non-crystalline Ga-Zn oxide of metal composition Ga:Zn = 5:1, Zn atom (bonded to 4 O; to 5 O without the defect; 2.27 Å from the defect) at an O vacancy (charge 0; the missing O was bonded to 2 Ga and 1 Zn; nearest metals Ga at 1.4 Å, Ga at 1.6 Å, Zn at 2.3 Å, Ga at 2.8 Å and Ga at 3.2 Å) by r²SCAN (remark: such values missed their lab check; a learned potential made the glass) -> nuclear quadrupole coupling constant C_Q of ⁶⁷Zn 24.1 MHz, EFG tensor asymmetry 0.09
baddeleyite (zirconia), Y-C pair (YZr–CO), defect charge +3, O site with CN = 3, host d(O–Zr) = 2.05–2.16 Å by r²SCAN (remark: such values missed their lab check, which had only other elements) -> ΔEB(Zr 3d) w.r.t. perfect bulk (initial-state approx., 1 atom, 2.5 Å from defect center) 0.44 eV, ΔEB(Zr 3d) w.r.t. perfect bulk (initial-state approx., 1 atom, 3.0 Å from defect center) 0.56 eV, ΔEB(Zr 3d) w.r.t. perfect bulk (initial-state approx., 1 atom, 3.4 Å from defect center) 0.78 eV
interfacial Al dangling bond backed by three N, with H added, in Si3N4 on the polar faces of Al0.25Ga0.75N, 0.7 Å inside Al0.25Ga0.75N from interface 1, where its (0001) metal face meets Si3N4 by r²SCAN (remark: one site in one model; this method missed its lab check) -> Al–H separation at charge state 0 1.594 angstrom, harmonic Al-H stretching-mode wavenumber (q = 0) 1908 cm^-1, anharmonic Al-H stretch wavenumber, charge state 0 1868 cm^-1, harmonic Al-D stretch wavenumber at charge state 0 1373 cm^-1, anharmonic Al-D LVM wavenumber, q = 0 1353 cm^-1
H3PO4-promoted aqueous-phase hydrolysis of the Si-Ge linkage in the Si(GeH3)3-GeH3 cluster representing SiGe, microsolvated by 3 additional H2O, c(etchant) = 1 mol/L, direct path without an adduct by r2SCAN-D4/SMD//B3LYP-D4 (remark: this method missed its lab check; rough, as its top isn't a saddle; ωB97M-V's barriers for Ge and SiGe are far above those from measured etch rates) -> Gibbs energy of activation at 25 °C taken as the largest increase from the reactants or any preceding minimum 144.2 kJ mol⁻¹, log10 k (Eyring, per bond, k in s⁻¹, 25 °C, 1 M etchant) -12.5
the reaction WBr5* + H* → WBr4* + HBr* on Si-terminated tetragonal WSi2(112) precovered with 7.2 H per nm², 1.24 nm² cell by rev-vdW-DF2 (remark: this method missed its lab check on clean surfaces' barriers; the layer rearranges into a higher form than its reference, and a lower one may exist; the barrier may be too high, as the path starts above the reactants' lowest state) -> E_act vs. separately adsorbed reactants 2.15 eV
InN (space group P6_3mc) doped with 4.5×10²⁰ cm⁻³ of Si replacing 1.39% of the In atoms, regularly spaced neutral dopants, constrained to the pristine r2SCAN cell, no SO coupling by r²SCAN (remark: not checked against measurements) -> electron Fermi energy (EF − Ec) from the unperturbed host band structure at the same carrier concentration 1.253 eV, N(EF) of the undoped host with rigid bands filled to the same electron concentration 1.1e+21 per eV per cm³
(110)-cut slab of B1-AlN (Fm-3m) with 10 cationic layers and vacuum on both sides, 2×2 slab model with a 46 Å² cross section, 2 HF added to each of its two faces by r2SCAN+rVV10 (remark: the same calculation in HSE06 missed its lab check; sensitive to the arrangement of H; the k-mesh can miss a band edge) -> E_vac − E_VBM(bulk) averaged over both surfaces 5.26 eV
amorphous Si40C44H60 (SiC:H, [H] = 42 at.%), reaction Si-CH3 + HBr → Si-Br + CH4 of one molecule with one Si-CH3 bond, at one 1.89 Å bond picked for a low product, with the attacked Si bonded to 4 C, and the leaving C to 3 H and 1 Si at angles of 104°, 109° and 122° to the bond, with the molecule beside it, before it reacts by r2SCAN+rVV10 (remark: the glass is a bond-switching model) -> d(Si–C) between the attacked and leaving atoms 1.89 angstrom, separation between the Si under attack and the incoming molecule's Br 5.86 angstrom, r(Br_mol···H_transferred) 1.48 angstrom, distance d(C–H) between the leaving and transferred atoms 3.97 angstrom
amorphous In-Zn oxide (In:Zn = 2:1), O atom (bonded to 2 In and 2 Zn; 2.97 Å from the defect) at an O vacancy holding two H (charge 0; as two H on metals; the missing O was bonded to 1 In and 2 Zn; nearest metals Zn at 2.0 Å, In at 2.1 Å, Zn at 2.3 Å, In at 3.4 Å and In at 3.4 Å) by HSE06 on r2SCAN geometries (remark: such values missed their lab check; a learned potential made the glass) -> ¹⁷O quadrupolar coupling constant C_Q 3.89 MHz
diamond-cubic germanium, P-vacancy complex (VGe–PGe), at the measured lattice, charge 0, spin 1/2, about Cs symmetry, nucleus: P with 3 Ge at 2.38 Å, part of the defect, 3.75 Å from the atom with the most spin by HSE06 (remark: probably depends on the cell's size; sensitive to the k-mesh) -> net spin within the atom's Voronoi cell 0.006 electrons, d-orbital spin population in the atom's PAW sphere 0.001 electrons
clean Cu(111), band of the C-H stretch of CH bonded to two C (one mode per cell) at the reacting site after the step RuCp2 → Ru(C5H5)* + C5H5*, 0.9 nm² per periodic cell by r2SCAN+rVV10 (remark: not checked against measurements; the product may have lower forms) -> infrared band strength per cell for out-of-plane polarisation 0.0 km/mol
amorphous AlOF, ligand transfer F* + AlH(CH3)2 → H* + AlF(CH3)2, which hands H to a top Al atom (originally bonded to 4 F and 2 O), 1.39 nm² slab cell by rev-vdW-DF2//r2SCAN+rVV10 (remark: not checked against measurements; one site of one small amorphous model; the starting site has a lower form) -> ΔE of the deepest bound state found vs. the separated reactants -1.94 eV